crystal & symmetry & theory & ρ_ab (phonon-limited, 300 K) [μΩ-cm] & ρ_ph(300 K) along c [μΩ-cm] & electron-phonon mass enhancement parameter λ & electron mean free path at 300 K [nm] \\
\hline
tetragonal Zr2AgCu & No. 99 & r2SCAN meta-GGA & 17.41 & 20.62 & 0.337 & 7.108 \\
tetragonal Y2ZnGa & No. 123 & r2SCAN meta-GGA & 29.62 & 35.47 & 0.309 & 6.885 \\